Computed values

| Compound | Symmetry | Case | Functional | Remark | Result |
|---|---|---|---|---|---|
| chalcopyrite ZnSiAs2 | - | selenium on the zinc site (Se_Zn), site fraction 1/10 | r2SCAN meta-GGA | - | ΔE_sub 2.81 eV |
| Sc6Ag5AuAl6 | P3 | - | PET-OMAD-S (machine-learned potential) | doubtful | ΔH_mix relative to ScAuAl (P-62c) and ScAgAl (P-62c) -2.694 meV/atom |
| In2Ga2N3As | Cm | (010) surface, 8.5 Å film | DFT (PBEsol) | - | ionization energy 4.85 eV |
| orthorhombic Co4Al3Ge | Pmmm | manganese on the cobalt site (Mn_Co) (next to 8 Al), site fraction 1/16 | HSE06 hybrid DFT | - | DOS within ~0.4 eV of EF 0.268 states/eV per atom; electron spin polarization in an energy window around EF -0.23 %; net μ_spin per cell 14.36 μ_B; highest spin moment of any atom 3.465 μ_B |
| tetragonal ScZr3Sn2 | P-4m2 | - | r2SCAN meta-GGA | - | DOS within ~0.4 eV of EF 0.807 states/eV per atom |
| orthorhombic Ta3V2Mo3 (010) surface | Immm | film 11.2 angstroms in thickness | HSE12s | - | electron work function 4.85 eV |
| V2SeS | Pmc21 | - | PET-OMat-S (machine-learned potential) | - | volume 14.9 A^3/atom |
| tetragonal YbHCl | P4/nmm | - | DFT (PBEsol) | - | elastic tensor component C44 42.17 GPa; Voigt-Reuss-Hill Poisson ratio ν_VRH 0.230; isotropic aggregate VP 3.631 km/s; transverse sound velocity vt of the polycrystalline aggregate 2.150 km/s; θD^el 285.1 K |